Task: estimate the HSE06 result for B₄P₃Sb [Amm2, no. 38] (-0.75% [100] uniaxial strain).
Answer: calculated energy gap 0.94 eV